Computed values

Q: What does PBE give for the (11-20) face of In$_2$NP (P3m1) (9.7 Å thin film)?
A: The average nearest-neighbor distance is 2.247 angstrom, the slab thickness between the outermost nuclei is 8.817 angstrom and the smallest interatomic separation is 2.080 angstrom.

Task: estimate the PBEsol result for the (110) face of C$_3$Ta$_2$Ti (I4/mmm) (8.8 Å thin film).
Answer: average nearest-neighbor distance 2.108 angstrom, slab thickness between the outermost nuclei 6.697 angstrom and smallest interatomic separation 2.040 angstrom